First-principles data

With PBEsol, we obtain for tetragonal PbTiO3 [P4mm] (at 7.5 GPa) a calculated smallest direct gap of 1.660 eV.